Calculated properties

[DFT (r2SCAN)] V4Rh (C2/m, #12): calculated band gap = 0.00 eV
[PET-MAD-S 1.6 (machine-learned potential)] Mo2CSi (Pmm2, #25): formation energy per atom = -0.03 eV per atom
[DFT (r2SCAN)] CdZn2SSe2 (Cm, #8), +3% [100] uniaxial strain: ΔE vs. the undeformed cell = 5.561 meV per atom, uniaxial stress (+ tensile, − compressive) = 2.552 GPa
[hybrid DFT (HSE06)] FeSb2 (I4/mcm) (remark: doubtful): lowest optical-branch frequency at the BZ center (negative for an imaginary mode) = 34.51 cm-1
[DFT-PBEsol] Rb2ScAgCl6 (Fm-3m, #225): calculated minimum direct band gap = 3.091 eV
[PET-MAD-S 1.6 (machine-learned potential)] ordered In0.75Ga0.25P0.5Sb0.5 (Pmm2, #25): lowest optical-branch frequency at the BZ center (negative for an imaginary mode) = 37.40 cm-1
[r2SCAN+D3(BJ)] ordered TiS0.5Se0.5Te (Pm, #6): mean bond length between the Ti site and its 6 nearest neighbours = 2.623 Å
[DD-RSH-CAM] CsCaSbCl6 (P312, #149): calculated band gap = 6.09 eV
[SOGGA11] Sc3Cu2 (I4/mmm, #139), at 4 gigapascals: N(E) within ~0.2 eV of E_F = 1.198 states/eV per atom
[MACE-MPA-0 (machine-learned potential)] Ba2Er2O5 (C2/m, #12): bulk modulus B_0 = 101 GPa
[DFT-PBEsol] Cs2AuBr (R3m, #160): formation energy per atom = -1.00 eV per atom
[CHGNet 0.3.0 (machine-learned potential)] Si3C (P3m1, #156), at 5 gigapascals (remark: doubtful: it relaxed to a cell whose proportions differ from the given one's by over 8%): V/N = 13.3 A^3/atom
[r2SCAN+D3(BJ)-ATM] AlSbO4 (aluminum antimonate) (P2/c, #13): calculated band gap = 3.08 eV
[GFN1-xTB (tight binding)] Nb6Cr (C2/m), +1% uniaxial strain along [100]: V/N = 17.5 A^3/atom
[DFT-PBEsol] ScHfAuZn (P4mm, #99): bulk modulus B_0 = 115 GPa
[SOGGA] V2MoS5Te (P3m1, #156): magnetization M = 0.16 μ_B/atom
[SevenNet-0 (machine-learned potential)] nickel(II) orthosilicate spinel, +1.6% equibiaxial strain in (110): lowest optical-branch frequency at the BZ center (negative for an imaginary mode) = 113.8 cm-1
[HSE06+D3(BJ)] HfZrSnS6 (Cm, #8), -1% equibiaxial strain in (001): calculated band gap = 1.34 eV
[DFT-PBEsol] YLuH4 (P4/nmm), 2 + 2 superlattice: Θ_D (elastic) = 432.6 K
[PET-OMat-S (machine-learned potential)] VPd2Cu (I4/mmm): formation energy per atom = -0.20 eV per atom
[DFT-PBEsol] La2ZnAgGe2 (P-6m2, #187): C33 = 69.32 GPa, C44 = 42.97 GPa, direction-averaged ω_p = 2.810 eV, intraband plasma frequency ω_p (E ∥ ab) = 2.906 eV, c-axis Drude plasma frequency = 2.607 eV, directionally averaged resistivity–mean free path product = 18.67 10⁻¹⁶ Ω m²
[r2SCAN+D3(BJ)] VTe2 (vanadium ditelluride) (P-3m1, #164), shear strain of +1.2% between the [1-100] and [0001] directions (remark: doubtful: the cells may be in different spin or electronic states, so their differences needn't come from the stated change): magnetization M = 0.43 μ_B/atom
[DFT (r2SCAN)] BeGePAs (I212121, #24): V/N = 18.6 A^3/atom
[DFT (r2SCAN)] Ti2InGa (P4/mmm), on the lattice of Ti2InAl: ρ(300 K) = 18.9 μΩ-cm
[DFT (r2SCAN)] LaPd2Al (R-3m, #166): lowest optical-branch frequency at the BZ center (negative for an imaginary mode) = 87.31 cm-1
[r2SCAN+SOC] Rb3AlH6 (Fm-3m): calculated band gap = 3.31 eV
[HISS] ordered Cd0.4Zn0.6S0.2Se0.8 (R3m, #160), -3% equibiaxial strain in (11-20): calculated minimum direct band gap = 2.316 eV, ΔE vs. the undeformed cell = 15.44 meV per atom, average in-plane stress (tensile positive) = -3.394 GPa
[DFT (r2SCAN)] Mg2CdO3 (Cmcm): V/N = 10.8 A^3/atom
[hybrid DFT (HSE06)] LiYS2 (P4/mmm, #123): a-axis length = 3.901 Å, c = 5.281 Å, D_calc = 3.305 g/cm3, average nearest-neighbour interatomic distance = 2.640 Å
[PET-OMat-S+D3(BJ) (machine-learned potential)] cuprite copper(I) oxide, shear strain of +3% between the [110] and [001] directions: lowest optical-branch frequency at the BZ center (negative for an imaginary mode) = 36.85 cm-1
[DFT-PBEsol] La2PtTe (R-3m, #166): lowest optical-branch frequency at the BZ center (negative for an imaginary mode) = 75.67 cm-1
[BEEF-vdW] Ca4BiTe2Br (I4/mmm): C44 = 15.99 GPa, Hill-averaged Poisson ratio = 0.232, longitudinal sound speed in the polycrystalline material = 3.628 km/s, transverse sound velocity v_t of the polycrystalline aggregate = 2.142 km/s, Θ_D (elastic) = 219.1 K